* bixbyite In$_2$O$_3$ (Ia-3), $\mathrm{N_{O}}$-$\mathrm{Si_{In}}$, charge +3, spin 1/2, on the In site with 6 O at a mean 2.19 Å, about C1 symmetry, nucleus: In with 6 O at 2.11 to 2.35 Å, 3.22 Å from the atom with the most spin: r2SCAN on HSE06 geometries (remark: the isotropic part lacks core polarization) isotropic hyperfine coupling constant a$_{iso}$ for ¹¹⁵In 50.4 MHz, ¹¹⁵In anisotropic HF coupling A$_{aniso}$ (A∥ = A$_{iso}$ + 2A_aniso) 5.34 MHz
* monoclinic InGaZnO$_4$ (P2/m), $\mathrm{Pt_{Ga}}$, Ga and Zn ordered in rows, charge +2, spin 1/2, about C1 symmetry, nucleus: In with 6 O at 2.13 to 2.25 Å, 3.68 Å from the atom with the most spin: r2SCAN on HSE06 geometries (remark: the isotropic part lacks core polarization) isotropic hyperfine coupling constant a$_{iso}$ for ¹¹⁵In -5.10 MHz, ¹¹⁵In anisotropic HF coupling A$_{aniso}$ (A∥ = A$_{iso}$ + 2A_aniso) 0.32 MHz